When PtCu in P4/nmm is calculated with SG4, the volume is 13 Å³/atom.